{"compound": "interstitial carbon at an asymmetric 86° grain boundary in hexagonal close-packed ruthenium, boundary planes (8 -9 1 5)/(4 -3 -1 -15)", "system": "position 53 in the MLIP stability order of 84 sites (most stable = 1), coverage of 0.97 solute atoms per nm²", "method": "DFT-r2SCAN", "min. C-Ru interatomic distance, d_min [angstrom]": 1.95, "QTAIM (Bader) atomic charge of the C solute [e]": -0.89, "Voronoi volume of the C solute [Å^3]": 8.3}